Calculations on one impact of a neutral 25 eV Kr atom on Br-terminated Si(100)-(2×1) (one Br per dimer atom) (normal incidence, aimed 0.1 Å from the highest Si atom, on a line passing 0.77 Å from an Br 2.1 Å above the top and 0.10 Å from an Si at the top, slab at 0 K, depths below the host's highest atom, negative above it) with r²SCAN molecular dynamics (remark: one trajectory, not a mean) yield a distance of the incident particle from the nearest target atom 59.9 fs into the simulation of 2.66 Å, a distance of the incident particle from the nearest target atom 90.3 fs into the simulation of 2.54 Å, a distance of the incident particle from the nearest target atom 215 fs into the simulation of 3.31 Å, a distance of the incident particle from the nearest target atom 340.5 fs into the simulation of 3.86 Å, a distance of the incident particle from the nearest target atom 424.5 fs into the simulation of 3.59 Å and a distance of the incident particle from the nearest target atom 550.5 fs into the simulation of 3.79 Å.